DFT results

Q: What does r²SCAN give for Co₃Cu₂Ga₈ in Cmmm, orthorhombic?
A: The absorptive part of the interband relative permittivity at 3 eV is 18 and the absorptive part of the interband relative permittivity at 5 eV is 9.2.

Task: estimate the r²SCAN result for Li3Ac2InPb4 in P-4m2.
Answer: absorptive part of the interband relative permittivity at 0.5 eV 22, absorptive part of the interband relative permittivity at 0.75 eV 16, absorptive part of the interband relative permittivity at 1 eV 17, absorptive part of the interband relative permittivity at 1.25 eV 20, absorptive part of the interband relative permittivity at 1.5 eV 18 and absorptive part of the interband relative permittivity at 2 eV 23